Calculated properties

Calculations on the reaction Zn-O + H2 → Zn-H + H-O of one molecule with one Zn-O bond in vitreous ZnSnO3 (for cleavage of one typical 2.07 Å bond between the Zn under attack (bound to 4 O) and the departing O (bound to 3 Zn and 1 Sn, at 80°, 109° and 125° to that bond)) with transition-state theory on r2SCAN+rVV10 (remark: not checked against measurements; a learned potential made the glass; other bonds change too; reducing the cations instead may be far more favourable; includes the molecule's move from another atom, where it may react more easily; a higher saddle may lie on the way; no tunnelling or back reaction) yield a log10 of the prefactor in s⁻¹ (including the zero-point term, 25 °C) of 13.7, a log10 of the prefactor in s⁻¹ (including the zero-point term, 400 °C) of 13.4 and a log10 of the prefactor in s⁻¹ (including the zero-point term, 900 °C) of 13.2.
With PBEsol, we obtain for sulfur-substituted Zn0.67Mg0.33O in the wurtzite structure at an anion-site concentration of 8.33% (stress-free, Zn32Mg16O44S4 SQS supercell, one configuration) (remark: not checked against measurements) an electromechanical coupling kt² of 10.2 %.